Formula, Symmetry, Case, Functional, Remark, Result
Ir (iridium), Fm-3m, "free-standing (110) slab, 1.09 nm thick,, 8-atomic-layer slab, ordered N adsorption on the top side at a coverage of 9.5 × 10¹⁴ atoms/cm²", PBEsol on rescaled r²SCAN geometries, this method missed its lab check on elements' work functions, (Φ_top + Φ_bottom)/2 5.27 eV
"HF/Si(100) at a coverage of 3.4 HF per nm², starting from the clean p(2×2) buckled-dimer surface", -, "reaction HF(g) → HF(surface, split or whole), simulation cell with a 1.18 nm² cross-section parallel to the surface", RPA@PBEsol//r²SCAN+rVV10, r2SCAN+rVV10 missed its lab check on metals, average ΔE of reaction over the coverage range from zero to the present coverage -2.95 eV
amorphous Ga2O3, -, "Ga atom (bonded to 5 O; 2.91 Å from the defect) (the higher in shift of 2 such) at an O vacancy holding two H (charge 0; as two H on metals; the missing O was bonded to 3 Ga; nearest metals Ga at 1.6 Å, Ga at 1.8 Å, Ga at 2.7 Å, Ga at 2.8 Å and Ga at 3.4 Å)", r2SCAN, not checked against measurements; a learned potential made the glass; with the core hole its sign may differ, initial-state Ga 1s binding energy relative to the average for gallium in the defect-free film -0.05 eV; initial-state gallium 1s core-electron binding energy minus that of the same atom without the defect 0.07 eV
α-cristobalite SiO2(101) surface with 4.9 single silanol groups/nm², -, "reaction O-SiH3* + H → O-SiH2* + H2 (hydrogen abstraction by a radical; following O-H* + SiH3(NiPr2) → O-SiH3* + HNiPr2; the grafted Si is bonded to one O of the surface), calculated in a cell of 1.63 square nanometers", rev-vdW-DF2//r²SCAN+rVV10, not checked against measurements, ΔE_rxn (separated reactants → separated products) -0.73 eV; reaction energy from isolated reactants to adsorbed products (before desorption) -0.81 eV; E_des of the gas-phase product 0.07 eV
interstitial H in amorphous In-Ga-Zn oxide (In:Ga:Zn = 1:3:2), -, "168-atom sample no. 2, Fermi level at the conduction band minimum, against ½H2", r2SCAN, a learned potential made the glass; not checked against measurements; the trap may ionise in a larger cell; includes a lasting rearrangement of the glass, lowest formation energy over all sites for a hydroxyl next to two trapped electrons at charge -1 0.46 eV
gas-phase dissociative ionization e⁻ + CH2tBu → CH3C(CH)(CH3)2 + H⁺ + 2 e⁻, -, parent molecule: neopentyl radical, ωB97M-V//ωB97X-D3(BJ), not checked against measurements; a ground state's spin is unsure, thermodynamic threshold energy at 0 K 18.08 eV
hydrogenated amorphous silicon nitride (SiN:H) with 20% H (modelled as Si44N62H26), -, "reaction Si-N + H2 → Si-H + H-N of one molecule with one Si-N bond, at one 1.8 Å bond picked as typical, with the attacked Si bonded to 4 N, and the leaving N to 3 Si at angles of 113° and 140° to the bond, at the transition state", r²SCAN+rVV10, the glass is a bond-switching model, imaginary normal-mode frequency with the remainder of the glass matrix immobilized 1128 1/cm; distance between the attacked Si and the leaving N 2.04 angstrom; r(Si_attacked–H_mol) for the molecule's attacking atom 1.70 angstrom; d(H_attacking–H_transferred) 1.07 angstrom; distance between the leaving-group nitrogen and the transferring hydrogen 1.23 angstrom
amorphous In-Ga-Zn oxide (In:Ga:Zn = 4:2:3), -, "In atom (bonded to 5 O at 2.07 to 2.28 Å), defect-free, quenched sample 2", HSE06 on r²SCAN geometries, "such values missed their lab check, which had only other elements; a learned potential made the glass", quadrupole coupling constant C_Q of ¹¹⁵In -307 MHz
free-standing θ-Al2O3(100) slab (C2/m) with 6 cation layers, -, "indexed using lattice parameters 11.8, 2.9 and 5.6 Å, 2×1 simulation cell, 2 HCl per 33 Å² added to each of the two surfaces", LDA on r²SCAN+rVV10 geometries, not checked against measurements; some molecules are loosely bound and turn easily; sensitive to the arrangement of H, abs(E_vac(top face) − E_vac(bottom face)) 0.00 eV
ZrSiO4, I41/amd, "vacancy of O, charge -1, spin 1/2, about Cs symmetry, nucleus: Zr with 7 O at 2.21 to 2.37 Å, with the most spin", PBEsol on HSE06 geometries, not checked against measurements, quadrupole interaction constant eQV_zz/h for zirconium-91 32.9 MHz
monoclinic (P21/c) HfO2 with Sn on 12.5% of the cation sites, -, "stress-free, one quasi-random Hf28Sn4O64 cell", r²SCAN+rVV10, not checked against measurements, energy relative to the polar o-phase (Pca2_1) -34.3 meV per formula unit
amorphous In-Ga-Zn oxide (In:Ga:Zn = 1:3:6), -, "O atom (of a hydroxyl; neighbours Zn at 1.94 Å (which has 4 O), Zn at 2.07 Å (3 O), Ga at 2.34 Å (5 O); H at 0.979 Å; 0.98 Å from the defect) at interstitial H (charge -1; as a hydroxyl; nearest metals Zn at 2.4 Å, Zn at 2.5 Å, Ga at 2.8 Å, Ga at 2.9 Å and Zn at 2.9 Å)", r2SCAN, "not checked against measurements; a learned potential made the glass; it may ionize in a larger cell; metals trap two of the electrons, and in HSE06 such forms are almost never as stable as charge +1; without the cell's charged background, about 0.2 eV higher per unit of positive charge; with the core hole its sign may differ", initial-state O 1s binding energy relative to the average for oxygen in the defect-free film 0.33 eV; initial-state oxygen 1s core-electron binding energy minus that of the same atom without the defect 0.62 eV
cubic boron arsenide, -, "point defect N_i, defects of charge +1 at 1 × 10²⁰ cm⁻³, no scattering by free electrons or holes", PBEsol (partly with r²SCAN force constants) + T-matrix and Boltzmann transport, "the same calculation in r2SCAN missed its lab check on dopants that give free carriers; from a small supercell, whose images affect the defect strongly; rough, as an atom is too loosely held to be harmonic; rough, as its distortion may be an artifact of one k-point", ⟨τph-def⁻¹⟩ at 1.5 THz (IFC perturbation only) 1.2 ns⁻¹; ⟨τph-def⁻¹⟩ at 2 THz (IFC perturbation only) 5.2 ns⁻¹; ⟨τph-def⁻¹⟩ at 3 THz (IFC perturbation only) 72 ns⁻¹; ⟨τph-def⁻¹⟩ at 4 THz (IFC perturbation only) 110 ns⁻¹; ⟨τph-def⁻¹⟩ at 6 THz (IFC perturbation only) 42 ns⁻¹; ⟨τph-def⁻¹⟩ at 8 THz (IFC perturbation only) 32 ns⁻¹
CH2NH on Al-terminated Al3Ti(110), -, -, r²SCAN+rVV10//rev-vdW-DF2, the same calculation in rev-vdW-DF2 missed its lab check on binding energies, "G_ads (harmonic), 10 Pa, 200 °C -0.33 eV; G_ads (harmonic), 10 Pa, 300 °C -0.06 eV; G_ads (harmonic), 10 Pa, 400 °C 0.21 eV"
MoHCp2 adsorbed on Mo(111), -, -, rev-vdW-DF2, "this method missed its lab check; some starts fell apart, so it may be short-lived", "reaction energy of formation from solid molybdenum, gaseous CH4 and gaseous H2 7.16 eV"
the reaction Ru(C6H6)(chd)* → Ru(cyclo[CCHCHCHCHCH])(chd)* + H* on Ru(0001) precovered with 2.5 CN per nm², -, "1.59 nm² cell, chd: 1,3-cyclohexadiene", optB88-vdW//rev-vdW-DF2, the same calculation in rev-vdW-DF2 missed its lab check on clean surfaces' barriers; any barrier to entering the layer is left out, TS energy vs. gas-phase reactant -1.27 eV
amorphous Ga-Zn-O with Ga:Zn = 1:5, -, "Zn atom (neighbours O at 1.91, 1.94, 1.96 and 2.04 Å; nearest metal Zn at 3.13 Å; 2.82 Å from the defect) at an O vacancy holding two H (charge +1; as two H on metals; the missing O was bonded to 2 Ga and 1 Zn; nearest metals Ga at 1.7 Å, Zn at 1.8 Å, Ga at 2.9 Å, Zn at 3.5 Å and Zn at 3.5 Å)", HSE06 on r²SCAN geometries, a learned potential made the glass; this form is never the stable one in HSE06, Ns↑ − Ns↓ in the atom's PAW sphere -0.001 electrons; p-projected spin density integrated over the atomic PAW sphere -0.001 electrons; nd↑ − nd↓ in the atom's PAW sphere 0.000 electrons
a-In2O3, -, "In atom (with a share of the trapped electrons; neighbours O at 2.10, 2.16, 2.25 and 2.43 Å; nearest metal In at 2.86 Å; 1.75 Å from the defect) at an O vacancy (charge 0; the missing O was bonded to 3 In; nearest metals In at 1.8 Å, In at 1.8 Å, In at 2.5 Å, In at 3.4 Å and In at 3.7 Å)", r2SCAN, "such values missed their lab check, which had only other elements; a learned potential made the glass", quadrupole coupling constant C_Q of ¹¹⁵In -250 MHz; quadrupole asymmetry parameter η 0.66
monoclinic hafnia, -, "point defect Ru_Hf, charge -1, spin 1/2, about C1 symmetry, nucleus: Ru with 6 O at 1.99 to 2.23 Å, part of the defect and with the most spin", r²SCAN on HSE06 geometries, -, Voronoi atomic spin population ρ 0.845 electrons
Cu (copper), Fm-3m, "relaxed [100] tensile loading at a fixed hydrostatic pressure of 8 GPa, with the pressurized crystal as the stress and strain reference", r2SCAN, past the first instability in r2SCAN, lateral strain normal to both the tensile axis and [010] at 10% elongation -3.4 %; lateral strain normal to both the tensile axis and [010] at 12.5% elongation -3.9 %; lateral strain normal to both the tensile axis and [010] at 15% elongation -4.4 %; lateral strain normal to both the tensile axis and [010] at 17.5% elongation -4.9 %; lateral strain normal to both the tensile axis and [010] at 20% elongation -5.2 %; lateral strain normal to both the tensile axis and [010] at 22.5% elongation -5.6 %
V_O–H complex near the a-Al2O3/a-InGa3Zn2O8 interface, -, 0.7 angstroms inside the Al2O3 (amorphous) from interface 1, r2SCAN, one site in one model; the passivant doesn't stay bonded at the defect; this method missed its lab check, "O–H separation at charge state +3 1.008 angstrom; harmonic O-H stretch frequency at charge +3 2822 1/cm; anharmonic O-H stretch wavenumber, charge state +3 2343 1/cm; harmonic ν̃(O–D) for defect charge +3 2054 1/cm; anharmonic O-D stretch wavenumber at charge state +3 1807 1/cm"
"cleavage of iodine from surface-bound AlBrI, with AlBr and I both staying adsorbed, on Al3Ta(110) terminated by aluminum", -, -, r²SCAN+rVV10//rev-vdW-DF2, the same calculation in rev-vdW-DF2 missed its lab check, reaction barrier measured from the adsorbed reactant 0.66 eV
the reaction Ni(C2H5)Cl* → NiCl* + C2H5* on Ni(111), -, -, harmonic transition-state theory on r²SCAN+rVV10//rev-vdW-DF2, the same calculation in rev-vdW-DF2 missed its lab check on barriers, "lg(k_fwd/s⁻¹) at 200 °C 6.1; lg(k_fwd/s⁻¹) at 300 °C 7.2; lg(k_fwd/s⁻¹) at 400 °C 8.0; log10 kb (s⁻¹ per site, unit coverages) at 300 °C 9.7"
Cu2O(100) with 5.6 bridging OH per nm² (a model of copper's native oxide), -, "reaction O-H* + Ru(EtCp)2 → O-Ru(EtCp)* + EtCpH (Ru(EtCp)2 = bis(ethylcyclopentadienyl)ruthenium), 1.43 nm² cell", r²SCAN+rVV10, this method missed its lab check on barriers, energy barrier with respect to the adsorbed state 2.15 eV; saddle-point energy relative to the isolated reactants 1.04 eV
interstitial H in amorphous In-Ga-Zn oxide (In:Ga:Zn = 3:1:1), -, "charge -1, as a hydroxyl whose O is bonded to In at 2.14 Å, In at 2.17 Å, with the next O 2.37 Å from H", r2SCAN, a learned potential made the glass; this method's wavenumbers just missed their lab check, O-H stretching mode frequency (harmonic) 3697 1/cm; d_O-H 0.968 angstrom; H Bader charge 0.58 e
scission of surface-bound W(CH2)(CH3) into surface-bound W(CH3) and CH2 on W(110), -, -, harmonic transition-state theory on r²SCAN+rVV10//rev-vdW-DF2, the same calculation in rev-vdW-DF2 missed its lab check on barriers, "lg(k_fwd/s⁻¹) at 200 °C 8.1; lg(k_fwd/s⁻¹) at 300 °C 9.3; lg(k_fwd/s⁻¹) at 400 °C 10.1; log10 kb (s⁻¹ per site, unit coverages) at 300 °C 8.0"
SiClI3 on Si-terminated NiSi2(111), -, -, r²SCAN+rVV10//rev-vdW-DF2, the same calculation in rev-vdW-DF2 missed its lab check on binding energies, "G_ads (harmonic), 10 Pa, 200 °C 0.66 eV; G_ads (harmonic), 10 Pa, 300 °C 0.93 eV; G_ads (harmonic), 10 Pa, 400 °C 1.19 eV"
oxygen vacancy in amorphous In–Ga–Zn–O (In:Ga:Zn = 2:1:2), -, model 2 (161 atoms/cell), DD-PBE0, a learned potential made the glass; not checked against measurements, "trap depth below EC of the (+2/0) level, with the energetically preferred site taken for each charge 0.20 eV"
gaseous AgCl(N2)⁻, -, "doublet, in loosely held pieces, anion of: chloro(dinitrogen)silver", ωB97X-D3(BJ), -, zero point energy (ZPE) 0.181 eV
crystal-to-vapor transition 1/2 Ta2I10 → TaI5, -, "hypothetical molecular solid isotypic with the niobium analogue, P-1, Z(primitive) = 1", rev-vdW-DF2, "this method missed its lab check on differences between like compounds; probably too high, as the crystal has no thermal expansion or disorder; the crystal's vibrations may need more k-points", entropy of sublimation at 298 K and 1 bar 200 J/(mol K)
aqueous cleavage of the Si-Si bond of SiH(OSiH3)2-SiH3 (a cluster model of silicon's native oxide) by F⁻, -, "with 3 extra explicit water molecules and 1 M etchant, via an associative route other than the lowest route identified", r²SCAN-D4/SMD//B3LYP-D4, "this method missed its lab check; rough, as a constrained structure stands in for a saddle", Δ‡G at 25 °C (greatest increase from the reactants or any preceding local minimum) 55.6 kJ mol⁻¹
gaseous hydrogen chloride (HCl), -, "Cl atom (bonded to H), one molecule in free space", r²SCAN+rVV10, -, Cl-H bond distance 1.28 angstrom